Simulation summary

Crystal	Symmetry	Method	Remark	Formation energy [eV atom⁻¹]
YGaGe	P63/mmc, no. 194	HSE06 hybrid DFT	-	-0.69
Co3Pt	P-6m2, no. 187	RPA@PBEsol	doubtful: it includes the strain energy of another functional's geometry	-0.01
MgCdZn5O7	R3m	GGA-PBEsol	-	-1.57
BaLaFeNbO6	I-4	WC	-	-2.70
Ca2CrO3Br	P4/nmm, no. 129	r²SCAN+D3(BJ)	not the ground state	-2.82
Ta2GaC	R-3m, no. 166	PET-MAD-S 1.6 (machine-learned potential)	-	-0.55
Ti3TaNb2GeSi2	Imm2, no. 44	PET-OMAD-S (machine-learned potential)	-	-0.68
La2Pd	Pnma, no. 62	mBEEF	-	-0.64